Calculated properties

* RbKMoCl4Br2 [C2]: PET-OMat-S (machine-learned potential) (remark: doubtful: the cell and its end members may not have kept one structure) mixing energy relative to K2MoCl4Br2 and Rb2MoCl4Br2 in the C2/m structure 1.723 meV/atom